When HCl* → Cl* + H* bond scission on Al-terminated RuAl (100) pre-covered with 5.6 Cl nm⁻² (slab cell with a surface area of 1.07 nm²) is calculated with harmonic transition-state theory on r2SCAN+rVV10//rev-vdW-DF2 (remark: the same calculation in rev-vdW-DF2 missed its lab check on clean surfaces' barriers; an adsorbed state may be short-lived; the search may have missed a lower arrangement of the layer), the log10 of the rate constant of the forward reaction in s⁻¹ at 200 °C is 9.1, the log10 of the rate constant of the forward reaction in s⁻¹ at 300 °C is 9.9 and the log10 of the rate constant of the forward reaction in s⁻¹ at 400 °C is 10.4.